Computed values

## O3-TiNaO2 (R-3m), double counting: following, bands: r2scan, kelvin: 600, wavelength: 633
r2SCAN+DMFT at 600 K with no U on the anions results
PM-phase bandgap Eg in the DMFT calculation of optical spectra: 0.0 eV
reflectance at a wavelength of 633 nm from dynamical mean-field theory: 15 %
DMFT-calculated linear absorption coefficient for 633 nm light: 5.5 per μm
DMFT optical spectral weight below 0.5 eV relative to band theory: 69 %
α_sol (flat metal surface, DMFT): 69 %
daylight transmittance at a film thickness of 10 nm from dynamical mean-field theory: 94 %

## Ca3FeSb (Pm-3m), double counting: fixed, kelvin: 600, wavelength: 633
r2SCAN+DMFT at 600 K with no U on the anions and a fixed double counting results
PM-phase bandgap Eg in the DMFT calculation of optical spectra: 0.0 eV

## NiCa2LiN2 (Pmmm), double counting: following, bands: r2scan, kelvin: 600, wavelength: 5000
r2SCAN+DMFT at 600 K with no U on the anions results
PM-phase bandgap Eg in the DMFT calculation of optical spectra: 0.0 eV
reflectance at a wavelength of 5000 nm from dynamical mean-field theory: 71 %
DMFT-calculated linear absorption coefficient for 5000 nm light: 23.6 per μm
DMFT optical spectral weight below 0.5 eV relative to band theory: 78 %
solar absorptance αs of a planar surface (DMFT): 73 %
DMFT-calculated visible light transmission (VLT) through a 10 nm metal layer: 73 %

## CuFe6Ga2Ge2Te6 (P-3m1), double counting: fixed, bands: r2scan, kelvin: 600, wavelength: 5000
r2SCAN+DMFT at 600 K with no U on the anions and a fixed double counting results
PM-phase bandgap Eg in the DMFT calculation of optical spectra: 0.0 eV
reflectance at a wavelength of 5000 nm from dynamical mean-field theory: 70 %
DMFT-calculated linear absorption coefficient for 5000 nm light: 14.7 per μm
DMFT optical spectral weight below 0.5 eV relative to band theory: 67 %
solar absorptance αs of a planar surface (DMFT): 58 %
DMFT-calculated visible light transmission (VLT) through a 10 nm metal layer: 38 %

## Co3Er4B16 (Pmm2), double counting: fixed, bands: r2scan, kelvin: 600, wavelength: 5000
r2SCAN+DMFT at 600 K with a fixed double counting results
remark: 4f levels left out
PM-phase bandgap Eg in the DMFT calculation of optical spectra: 0.0 eV
reflectance at a wavelength of 5000 nm from dynamical mean-field theory: 82 %
DMFT-calculated linear absorption coefficient for 5000 nm light: 23.1 per μm
DMFT optical spectral weight below 0.5 eV relative to band theory: 98 %
solar absorptance αs of a planar surface (DMFT): 50 %
DMFT-calculated visible light transmission (VLT) through a 10 nm metal layer: 30 %

## Ca4Ti5N9 (C2/m), double counting: following, bands: r2scan, kelvin: 600, wavelength: 5000
r2SCAN+DMFT at 600 K with no U on the anions results
PM-phase bandgap Eg in the DMFT calculation of optical spectra: 0.0 eV
reflectance at a wavelength of 5000 nm from dynamical mean-field theory: 79 %
DMFT-calculated linear absorption coefficient for 5000 nm light: 22.0 per μm
DMFT optical spectral weight below 0.5 eV relative to band theory: 99 %
solar absorptance αs of a planar surface (DMFT): 72 %
DMFT-calculated visible light transmission (VLT) through a 10 nm metal layer: 68 %

## WVO4 (P-1), double counting: fixed, bands: r2scan, kelvin: 600, wavelength: 633
r2SCAN+DMFT at 600 K with no U on the anions and a fixed double counting results
remark: as a metal, which may be false
PM-phase bandgap Eg in the DMFT calculation of optical spectra: 0.0 eV
DMFT-calculated visible light transmission (VLT) through a 10 nm metal layer: 73 %

## Fe2NaAs2 (I4/mmm), double counting: fixed, bands: r2scan, kelvin: 600, wavelength: 5000
r2SCAN+DMFT at 600 K with no U on the anions and a fixed double counting results
PM-phase bandgap Eg in the DMFT calculation of optical spectra: 0.0 eV
reflectance at a wavelength of 5000 nm from dynamical mean-field theory: 74 %
DMFT-calculated linear absorption coefficient for 5000 nm light: 17.8 per μm
DMFT optical spectral weight below 0.5 eV relative to band theory: 77 %
solar absorptance αs of a planar surface (DMFT): 53 %
DMFT-calculated visible light transmission (VLT) through a 10 nm metal layer: 39 %

## Ti2MgN3 (C2/m), double counting: following, bands: r2scan, kelvin: 600, wavelength: 633
r2SCAN+DMFT at 600 K with no U on the anions results
PM-phase bandgap Eg in the DMFT calculation of optical spectra: 0.0 eV
reflectance at a wavelength of 633 nm from dynamical mean-field theory: 13 %
DMFT-calculated linear absorption coefficient for 633 nm light: 11.5 per μm
DMFT optical spectral weight below 0.5 eV relative to band theory: 90 %
α_sol (flat metal surface, DMFT): 59 %
DMFT-calculated visible light transmission (VLT) through a 10 nm metal layer: 71 %

## FeLiSi2 (Fm-3m), double counting: fixed, bands: r2scan, kelvin: 600, wavelength: 5000
r2SCAN+DMFT at 600 K with a fixed double counting results
PM-phase bandgap Eg in the DMFT calculation of optical spectra: 0.0 eV
reflectance at a wavelength of 5000 nm from dynamical mean-field theory: 95 %
DMFT-calculated linear absorption coefficient for 5000 nm light: 47.2 per μm
DMFT optical spectral weight below 0.5 eV relative to band theory: 89 %
solar absorptance αs of a planar surface (DMFT): 52 %
DMFT-calculated visible light transmission (VLT) through a 10 nm metal layer: 42 %

## Sc2FeCu (Fm-3m), double counting: fixed, bands: r2scan, kelvin: 600, wavelength: 5000
r2SCAN+DMFT at 600 K with a fixed double counting results
PM-phase bandgap Eg in the DMFT calculation of optical spectra: 0.0 eV
reflectance at a wavelength of 5000 nm from dynamical mean-field theory: 93 %
DMFT-calculated linear absorption coefficient for 5000 nm light: 38.6 per μm
DMFT optical spectral weight below 0.5 eV relative to band theory: 95 %
solar absorptance αs of a planar surface (DMFT): 40 %
DMFT-calculated visible light transmission (VLT) through a 10 nm metal layer: 29 %

## Ga2Ni3SbO8 (R-3m), double counting: following, bands: r2scan, kelvin: 600, wavelength: 5000
r2SCAN+DMFT at 600 K with no U on the anions results
PM-phase bandgap Eg in the DMFT calculation of optical spectra: 0.0 eV
reflectance at a wavelength of 5000 nm from dynamical mean-field theory: 90 %
DMFT-calculated linear absorption coefficient for 5000 nm light: 21.6 per μm
DMFT optical spectral weight below 0.5 eV relative to band theory: 41 %
solar absorptance αs of a planar surface (DMFT): 79 %
DMFT-calculated visible light transmission (VLT) through a 10 nm metal layer: 82 %

## Hf2Co2SnSb (P-4m2), double counting: fixed, bands: r2scan, kelvin: 600, wavelength: 5000
r2SCAN+DMFT at 600 K with no U on the anions and a fixed double counting results
PM-phase bandgap Eg in the DMFT calculation of optical spectra: 0.0 eV
reflectance at a wavelength of 5000 nm from dynamical mean-field theory: 88 %
solar absorptance αs of a planar surface (DMFT): 58 %

## ScTiN2 (R-3m), double counting: following, bands: r2scan, kelvin: 600, wavelength: 633
r2SCAN+DMFT at 600 K with no U on the anions results
PM-phase bandgap Eg in the DMFT calculation of optical spectra: 0.0 eV
reflectance at a wavelength of 633 nm from dynamical mean-field theory: 35 %
DMFT-calculated linear absorption coefficient for 633 nm light: 27.7 per μm
DMFT optical spectral weight below 0.5 eV relative to band theory: 97 %
α_sol (flat metal surface, DMFT): 45 %
daylight transmittance at a film thickness of 10 nm from dynamical mean-field theory: 74 %

## Ti4LaBa3O12 (Im-3m), double counting: following, bands: r2scan, kelvin: 600, wavelength: 5000
r2SCAN+DMFT at 600 K with no U on the anions results
PM-phase bandgap Eg in the DMFT calculation of optical spectra: 0.0 eV
reflectance at a wavelength of 5000 nm from dynamical mean-field theory: 91 %
DMFT-calculated linear absorption coefficient for 5000 nm light: 21.4 per μm
DMFT optical spectral weight below 0.5 eV relative to band theory: 83 %
solar absorptance αs of a planar surface (DMFT): 82 %
DMFT-calculated visible light transmission (VLT) through a 10 nm metal layer: 93 %

## Mn4Li7As6 (Pmm2), double counting: fixed, bands: r2scan, kelvin: 600, wavelength: 5000
r2SCAN+DMFT at 600 K with no U on the anions and a fixed double counting results
PM-phase bandgap Eg in the DMFT calculation of optical spectra: 0.0 eV
reflectance at a wavelength of 5000 nm from dynamical mean-field theory: 72 %
DMFT-calculated linear absorption coefficient for 5000 nm light: 15.4 per μm
DMFT optical spectral weight below 0.5 eV relative to band theory: 54 %
solar absorptance αs of a planar surface (DMFT): 59 %
DMFT-calculated visible light transmission (VLT) through a 10 nm metal layer: 45 %

## HfTa2Fe3Sb3 (Imm2), double counting: fixed, bands: r2scan, kelvin: 600, wavelength: 5000
r2SCAN+DMFT at 600 K with no U on the anions and a fixed double counting results
PM-phase bandgap Eg in the DMFT calculation of optical spectra: 0.0 eV
reflectance at a wavelength of 5000 nm from dynamical mean-field theory: 85 %
DMFT-calculated linear absorption coefficient for 5000 nm light: 19.9 per μm
DMFT optical spectral weight below 0.5 eV relative to band theory: 82 %
solar absorptance αs of a planar surface (DMFT): 54 %
DMFT-calculated visible light transmission (VLT) through a 10 nm metal layer: 14 %

## Zn3Ti4N7 (R3), double counting: following, bands: r2scan, kelvin: 600, wavelength: 5000
r2SCAN+DMFT at 600 K with no U on the anions results
PM-phase bandgap Eg in the DMFT calculation of optical spectra: 0.0 eV
reflectance at a wavelength of 5000 nm from dynamical mean-field theory: 75 %
DMFT-calculated linear absorption coefficient for 5000 nm light: 14.4 per μm
DMFT optical spectral weight below 0.5 eV relative to band theory: 90 %
solar absorptance αs of a planar surface (DMFT): 77 %
DMFT-calculated visible light transmission (VLT) through a 10 nm metal layer: 80 %

## NaMgMn2GeAs (P4mm), double counting: fixed, bands: r2scan, kelvin: 600, wavelength: 5000
r2SCAN+DMFT at 600 K with no U on the anions and a fixed double counting results
PM-phase bandgap Eg in the DMFT calculation of optical spectra: 0.0 eV
reflectance at a wavelength of 5000 nm from dynamical mean-field theory: 68 %
DMFT-calculated linear absorption coefficient for 5000 nm light: 13.6 per μm
DMFT optical spectral weight below 0.5 eV relative to band theory: 67 %
solar absorptance αs of a planar surface (DMFT): 55 %
DMFT-calculated visible light transmission (VLT) through a 10 nm metal layer: 37 %

## Ti2ScN3 (Immm), double counting: following, bands: r2scan, kelvin: 600, wavelength: 633
r2SCAN+DMFT at 600 K with no U on the anions results
PM-phase bandgap Eg in the DMFT calculation of optical spectra: 0.0 eV
reflectance at a wavelength of 633 nm from dynamical mean-field theory: 64 %
DMFT-calculated linear absorption coefficient for 633 nm light: 37.6 per μm
DMFT optical spectral weight below 0.5 eV relative to band theory: 95 %
α_sol (flat metal surface, DMFT): 37 %
daylight transmittance at a film thickness of 10 nm from dynamical mean-field theory: 79 %

## Mn3Co3Ge2Te4 (P-6m2), double counting: fixed, bands: r2scan, kelvin: 600, wavelength: 5000
r2SCAN+DMFT at 600 K with no U on the anions and a fixed double counting results
PM-phase bandgap Eg in the DMFT calculation of optical spectra: 0.0 eV
reflectance at a wavelength of 5000 nm from dynamical mean-field theory: 79 %
DMFT-calculated linear absorption coefficient for 5000 nm light: 22.3 per μm
DMFT optical spectral weight below 0.5 eV relative to band theory: 67 %
α_sol (flat metal surface, DMFT): 51 %
DMFT-calculated visible light transmission (VLT) through a 10 nm metal layer: 33 %

## W2IrB6 (Cmcm), double counting: fixed, kelvin: 600, wavelength: 633
r2SCAN+DMFT at 600 K with a fixed double counting results
PM-phase bandgap Eg in the DMFT calculation of optical spectra: 0.0 eV
reflectance at a wavelength of 633 nm from dynamical mean-field theory: 45 %
DMFT-calculated linear absorption coefficient for 633 nm light: 46.6 per μm
DMFT optical spectral weight below 0.5 eV relative to band theory: 95 %
α_sol (flat metal surface, DMFT): 52 %
DMFT-calculated visible light transmission (VLT) through a 10 nm metal layer: 25 %

## Ta2LiN3 (P63/mcm), double counting: following, bands: r2scan, kelvin: 600, wavelength: 633
r2SCAN+DMFT at 600 K with no U on the anions results
PM-phase bandgap Eg in the DMFT calculation of optical spectra: 0.0 eV
reflectance at a wavelength of 633 nm from dynamical mean-field theory: 29 %
DMFT-calculated linear absorption coefficient for 633 nm light: 8.7 per μm
DMFT optical spectral weight below 0.5 eV relative to band theory: 99 %
α_sol (flat metal surface, DMFT): 69 %
daylight transmittance at a film thickness of 10 nm from dynamical mean-field theory: 51 %

## V2MgN3 (P63/mmc), double counting: following, bands: r2scan, kelvin: 600, wavelength: 5000
r2SCAN+DMFT at 600 K with no U on the anions results
PM-phase bandgap Eg in the DMFT calculation of optical spectra: 0.0 eV
reflectance at a wavelength of 5000 nm from dynamical mean-field theory: 91 %
DMFT-calculated linear absorption coefficient for 5000 nm light: 28.6 per μm
DMFT optical spectral weight below 0.5 eV relative to band theory: 83 %
solar absorptance αs of a planar surface (DMFT): 61 %
DMFT-calculated visible light transmission (VLT) through a 10 nm metal layer: 32 %